First-principles data

| Compound | Symmetry | Method | Remark | ΔE_mix vs. Cmm2 PbSi3C2Ge2 and Cmm2 PbTa3C2Ge2 [meV/atom] |
|---|---|---|---|---|
| Ta2PbSiC2Ge2 | P2 | GGA-PBE | doubtful: the cell and its end members may not have kept one structure | -41.12 |